Calculated properties

We ran r2SCAN+rVV10, averaged at 300 K on Li2HgO2 (I4/mmm) and found that its avg. m_h* is 1.66 m_0.
We ran r2SCAN+rVV10, averaged at 300 K on triclinic HgVO₃ (P1̄, #2) and found that its avg. m_h* is 1.13 m_0.
When orthorhombic ordered SnSe₀.₅S₀.₅ (Pmn2₁, #31) is calculated with r2SCAN, averaged at 300 K, the avg. m_h* is 0.32 m_0.
We ran r2SCAN+rVV10, averaged at 300 K on cubic Ba₂CdTeO₆ (Fm3̄m, #225) and found that its avg. m_h* is 2.46 m_0.
When titanite-type CaGe₂O₅ (C2/c, #15) is calculated with r2SCAN, averaged at 300 K, the avg. m_h* is 3.25 m_0.
When ilmenite NaSbO3 (R-3) is calculated with r2SCAN, averaged at 300 K, the avg. m_h* is 9.94 m_0.
We ran r2SCAN, averaged at 300 K on monoclinic antimony oxysulfide (P2₁/m, #11) and found that its avg. m_h* is 0.15 m_0.
When LiSi(CN2)N (P3m1) is calculated with a calculation of effective masses (r2SCAN on HSE06's structure, without spin-orbit coupling), the avg. m_h* is 3.07 m_0, the DOS effective mass of electrons m_de is 2.39 m_0, the minimum directional electron effective mass is 0.43 m_0, the electron effective mass in the heaviest direction is 11.25 m_0, the energy separation to the next conduction band at the CBM is 2.62 eV and the hole density-of-states effective mass is 7.13 m_0.
We ran r2SCAN, averaged at 300 K on rhombohedral Sn₂TeI₂ (R3̄m, #166) and found that its avg. m_h* is 0.30 m_0.
When monoclinic Li₃PbI₅ (Cm, #8) is calculated with r2SCAN+rVV10, averaged at 300 K, the avg. m_h* is 0.60 m_0.
We ran r2SCAN+rVV10, averaged at 300 K on hexagonal CaIn₂P₂ (P6₃/mmc, #194) and found that its avg. m_h* is 0.22 m_0.
We ran a calculation of effective masses (r2SCAN on HSE06's structure, without spin-orbit coupling) on rhombohedral InGaO₃ (R3c, #161) and found that its avg. m_h* is 2.41 m_0, its DOS effective mass of electrons m_de is 0.22 m_0, its minimum directional electron effective mass is 0.22 m_0, its electron effective mass in the heaviest direction is 0.23 m_0, its energy separation to the next conduction band at the CBM is 3.53 eV and its hole density-of-states effective mass is 9.61 m_0.
We ran r2SCAN+rVV10, averaged at 300 K on tetragonal ordered TlI₀.₅Cl₀.₅ (P4/mmm, #123) and found that its avg. m_h* is 0.56 m_0.
When half-Heusler ZrIrSb is calculated with r2SCAN+rVV10, averaged at 300 K, the avg. m_h* is 0.59 m_0.
We ran a calculation of effective masses (r2SCAN on HSE06's structure, without spin-orbit coupling) on tetragonal NaPb₂LaSe₄ (I4/mmm, #139) and found that its avg. m_h* is 0.21 m_0, its DOS effective mass of electrons m_de is 0.39 m_0, its minimum directional electron effective mass is 0.14 m_0, its electron effective mass in the heaviest direction is 0.88 m_0, its energy separation to the next conduction band at the CBM is 0.32 eV and its hole density-of-states effective mass is 0.34 m_0.
When orthorhombic NaZnP (Pnma, #62) is calculated with r2SCAN, averaged at 300 K, the avg. m_h* is 0.79 m_0.